CrV<sub>7</sub> (I4/mmm, #139), (100)-oriented surface, 10.4 Å film / vdW-DF-C09 / workfunction 4.49 eV
InScSe<sub>2</sub> (R3m, #160) / SevenNet-0 (machine-learned potential) / E<sub>f</sub> -1.19 eV/atom